First-principles data

Crystal	Space group	Method	Remark	Magnetic moment [Bohr magnetons per atom]
Ca<sub>7</sub>Cu<sub>16</sub>NiO<sub>32</sub>	No. 5	r²SCAN+U	the magnetic order is undecided	0.0
ZnIn2SnN4	Pmn21	r²SCAN+rVV10	-	0.0
Sr<sub>2</sub>CaONF	No. 62	HSE06	-	0.0
HfAg	Cmcm	r²SCAN	the magnetic order is undecided	0.0
Ba<sub>4</sub>Nb<sub>6</sub>O<sub>19</sub>	No. 197	HSE06	-	0.0
C15 NdMg<sub>2</sub>	-	r²SCAN	4f moments left out	0.0
ReGe<sub>2</sub>	No. 62	r²SCAN	-	0.0
W<sub>3</sub>TeS<sub>5</sub>	No. 36	r²SCAN+rVV10	-	0.0